Computed values

- gas-phase dissociative electron attachment e⁻ + SnH3Me → SnH3 + CH3⁻: B2GP-PLYP-D3(BJ)//ωB97X-D3(BJ) (remark: not checked against measurements) thermochemical threshold energy at 0 K 2.93 eV
- α-PbO2-type TiO2 with 1 Pb for Ti and 1 O vacancy in 16 formula units, lowest arrangement found, stress-free, space group P1: r2SCAN+rVV10 (remark: not checked against measurements; the α-PbO2-type cell is partly reconstructed; the α-PbO2-type cell's phonons weren't tested) mean bond length of Ti 1.934 Å, effective coordination number of Ti 5.4, mean bond length of Pb 2.373 Å, effective coordination number of Pb 5.3
- the reaction Rh(C2H4)2(acac)* → Rh(C2H4)(acac)* + C2H4* on Rh(111), acac: acetylacetonate: r2SCAN+rVV10//rev-vdW-DF2 (remark: this method puts whole depositions too far uphill; the slab's lower magnetic state isn't used) reaction energy (each species adsorbed separately) -0.14 eV
- H-covered Si(110), reaction H* + H* → H2(g) (recombinative desorption) at two top atoms that surface each other across a trough (Si-H and Si-H), 1.25 nm² cell: RPBE//r2SCAN+rVV10 (remark: r2SCAN+rVV10 missed its lab check on barriers) activation barrier 2.29 eV, reverse barrier (from the adsorbed products) 0.23 eV